Calculations on CdIr2Se4 (Fd-3m) with r²SCAN yield a shear modulus of 37 GPa and a Young's modulus of 99 GPa.
With HSE06, we obtain for beryllium aluminate (Imma) a theoretical least direct gap of 6.67 eV. Experimentally, BeAl2O4 (chrysoberyl, Pnma) has a band gap of 9.0 eV (single crystal).